amorphous SiO₂ with a surface OH density of 4.1 nm⁻², Al atom (in AlCl2; bonded to 2 Cl, and to 2 O of the surface) of the adsorbed product of the step O-H* + AlCl3 → O-AlCl2* + HCl, surface concentration Γ = 0.69 nm⁻² by PBEsol ΔSCF on r2SCAN+rVV10 geometries (remark: its lab check passed, but had no case like this; one small patch, and a learned potential made the glass; the surface is metastable, as it has a lower form; its calibration, in a metal, may not carry over; the product may have lower forms) → Al 2p3/2 BE (vs. E_vac of the adsorbate-free surface, one-point calibration to experiment) 80.57 eV